First-principles data

compound  space group  case  method  remark  defect formation energy of the 0 charge state for EF at the valence band edge [eV]
2H-WSe2  P63/mmc  O on Se's site, in the growth that favours it most  r²SCAN+rVV10 with HSE06 band edges  -  0.67
monoclinic TlSbP2Se6  P2_1  substitutional sulfur on the selenium site (S_Se), site 2a at 0.34 0.41 0.99, in the growth that favours it most  r²SCAN+rVV10 with HSE06 band edges  further charges may be stable  -0.04